First-principles data

r2SCAN molecular dynamics gives the silicon recoil atom in hexagonal silicon carbide (P6_3mc) (4H polytype, single trajectory of a 42.8 eV PKA on one of the inequivalent sites, coordinated by 4 C, 192-atom supercell at 0 K, recoil direction about 3° from [000-1] and 68° from the direction to a bonded neighbor, impact parameter 0.2 Å with the C atom 3.1 Å ahead) a number of carbon vacancies remaining of 0.00, a number of silicon vacancies remaining of 0.00, a final N_int + N_off-site + N_antisite of 1, a number of atoms that replaced another atom of the same element of 0.00 and a final PKA displacement of 0.1 Å.